DFT results

| crystal | symmetry | system | theory | remark | surface energy γ [J/m2] |
|---|---|---|---|---|---|
| HgZnSn2Sb4 | I-4 | (100) surface | r²SCAN+rVV10 | - | 0.5 |
| Y<sub>3</sub>Rh<sub>4</sub>Hg(11-26) surface | #166 | - | PBEsol | - | 1.6 |
| MnFe<sub>3</sub>Al<sub>4</sub>(112) surface | #139 | - | r2SCAN | - | 1.9 |
| Th<sub>2</sub>CI<sub>3</sub>(40-3) surface | #12 | - | r2SCAN | - | 0.1 |
| MgNi<sub>4</sub>O<sub>8</sub>(01-15) surface | #166 | - | r²SCAN+U | may be polar | 1.1 |
| MgB<sub>4</sub> (magnesium tetraboride) | #62 | (101)-oriented surface | r²SCAN+rVV10 | - | 2.3 |
| NbRuB | Pmma | (301) surface | r2SCAN | - | 3.1 |
| Nb<sub>3</sub>Rh<sub>7</sub>(100) surface | #12 | - | r2SCAN | - | 2.5 |
| Ti<sub>5</sub>NbC<sub>3</sub>(001) surface | #12 | - | r²SCAN+rVV10 | - | 3.0 |
| zinc-blende magnesium telluride(331) surface | - | - | r²SCAN+rVV10 | may be polar | 0.7 |
| MgIn2Bi | P4/mmm | (112) surface | r²SCAN+rVV10 | perhaps lowered by a distortion | 0.5 |
| LiOsGe<sub>4</sub>(001) surface | #140 | - | r2SCAN | - | 0.7 |